DFT results

According to HSE06, AlZr2Ti (space group P4/mmm) (remark: doubtful: it includes the strain energy of another functional's geometry) has a formation energy of -0.19 eV/atom.
At the GGA-PBEsol level, Rb2HfCl4Br2 (space group I4/m) shows a formation energy of -1.96 eV/atom.
According to r²SCAN, In3Ga3AlSb7 (space group R3m) has a formation energy of -0.22 eV/atom.
According to optB86b-vdW, WMoSe3Te (space group P3m1) has a formation energy of -0.49 eV/atom.
According to HSE06, SrNiAgZn (space group R3m) has a formation energy of -0.13 eV/atom.
At the OFR2 level, InAl2P2N (space group P3m1) shows a formation energy of -0.53 eV/atom.
At the PET-OMat-S (machine-learned potential) level, B5P2AsBi2 (space group C2) shows a formation energy of 0.26 eV/atom.
According to GGA-PBEsol, YNi3Ag2 (space group P6/mmm) has a formation energy of -0.10 eV/atom.
At the OFR2 level, AgCd2TlSe4 (space group I-42m) shows a formation energy of -0.43 eV/atom.
According to PET-OMat-S (machine-learned potential), Ag2ZnSiSSe3 (space group Cm) has a formation energy of -0.39 eV/atom.
At the HSE06 level, W2IrPt (space group Pmmm) (remark: doubtful: it includes the strain energy of another functional's geometry) shows a formation energy of -0.28 eV/atom.
According to r2SCAN+D3(BJ)-ATM, BaCl4 (space group P-1) has a formation energy of -1.84 eV/atom.
At the r²SCAN level, Au6In (space group P4/mmm) shows a formation energy of -0.01 eV/atom.
At the MACE-MPA-0 (machine-learned potential) level, In2Ge2ScGaTe6 (space group C2) shows a formation energy of -0.39 eV/atom.
At the PET-OMat-S (machine-learned potential) level, Li2SrSnTe2Se2 (space group Fmm2) shows a formation energy of -1.00 eV/atom.
According to MACE-MPA-0 (machine-learned potential), AgCoP (space group F-43m) has a formation energy of 0.17 eV/atom.
According to LDA, HgZn2Se3 (space group Cc) (remark: doubtful: it includes the strain energy of another functional's geometry) has a formation energy of -0.49 eV/atom.
According to r²SCAN, In3Ga2P3Bi2 (space group R3m) has a formation energy of -0.15 eV/atom.
According to GGA-PBEsol, CsCd4P3 (space group P4/mmm) has a formation energy of -0.19 eV/atom.
According to MS0, GaB2P2Sb (space group P3m1) has a formation energy of 0.00 eV/atom.
At the GGA-PBEsol level, LaRuSi3 (space group I4mm) shows a formation energy of -0.77 eV/atom.
At the AM05 level, Na2BaPtO4 (space group I-4m2) shows a formation energy of -1.49 eV/atom.
At the PET-OMat-S (machine-learned potential) level, Pd3Al (space group I4/mcm) shows a formation energy of -0.65 eV/atom.
At the r²SCAN level, KSnO3 (space group P4mm) shows a formation energy of -1.31 eV/atom.